First-principles data

crystal & symmetry & functional & structural energy difference, PbFCl prototype minus this structure [meV atom⁻¹] \\
\hline
half-Heusler YPdSb & F-43m & r2SCAN+rVV10 & 101 \\
half-Heusler YPtSb & - & DFT-r2SCAN & 294 \\
AcOF & F-43m & r2SCAN+rVV10 & 49 \\